Calculated properties

zinc-blende CdSe (space group F-43m), +0.8% biaxial strain in the (110) plane
functional: evGW0@r2SCAN
calculated smallest direct gap: 1.575 eV
expt.: unstrained CdSe (sphalerite, F-43m): band gap 1.7 eV (300 K, direct)